{"compound": "Ca2Ag2Sn", "space_group": "P4/mbm", "method": "DFT-r2SCAN", "4d orbital population per Ag atom (occupied states)": 9.9, "occupied Ag 4d band centre relative to EF [eV]": -5.24, "5s orbital population per Sn atom (occupied states)": 1.8, "occupied Sn 5s band centre relative to EF [eV]": -7.17, "5p orbital population per Sn atom (occupied states)": 3.7, "occupied Sn 5p band centre relative to EF [eV]": -2.03}